{"compound": "amorphous In-Ga-Zn oxide (In:Ga:Zn = 5:1:3)", "system": "O atom (bonded to 3 In and 1 Ga; to 1 In and 2 Ga without the defect; 2.55 Å from the defect) at interstitial H (charge -1; as H on metal; nearest metals Zn at 1.7 Å, Zn at 1.9 Å, In at 2.3 Å, Ga at 2.4 Å and Zn at 3.1 Å)", "method": "LAK on r2SCAN geometries", "remark": "such values missed their lab check; a learned potential made the glass; usually not the lowest form at this charge", "C_Q (e²qQ/h) of ¹⁷O [MHz]": 3.07}